Simulation summary

monoclinic Ge2 Mg2 O8 Sn1 [C2/m, #12] by B3LYP → theoretical band gap 5.0 eV